HLE17 predicts that Bi2InGaC2O2 in P3m1 (fixed Y2InGaC2O2 cell) (remark: doubtful) has a CBM effective mass of 0.19 m₀.
PBEsol+D3 gives C26H12Se8 in P-1 (fixed C26H12S8 cell) a CBM effective mass of 3.21 m₀.
DFT (r2SCAN) gives YRhH6 in R-3m a CBM effective mass of 0.54 m₀.
DFT (PBEsol) gives LuScO3 in R3m a CBM effective mass of 0.90 m₀.
Experimentally, Cd2SnO4 (phase not stated) has an electron mass of 0.22 m_e (film, 2.8e+20 carriers per cm³, degenerate n-type, varies with carrier density). DFT (r2SCAN) gives Cd2SnO4 in Fddd a CBM effective mass of 0.18 m₀.
MGGAC gives Cs2MgCdAg2S4 in C222 a CBM effective mass of 0.59 m₀.
r²SCAN+D4 predicts that demicheleite-(I) (BiSI) has a CBM effective mass of 0.36 m₀.
MVS predicts that Ca3Hf2S7 in I4/mmm has a CBM effective mass of 0.28 m₀.
PBEsol+U gives Be2Zn2STe3 in Pmm2 (at 2 GPa) a CBM effective mass of 0.37 m₀.
DFT (PBEsol) predicts that Cd3HgS4 in Pmm2 has a CBM effective mass of 0.07 m₀.
HSE06+D3 predicts that CFN in Imm2 has a CBM effective mass of 0.77 m₀.
PBEsol+D3(BJ) predicts that C5H3I2N in Fmm2 has a CBM effective mass of 0.76 m₀.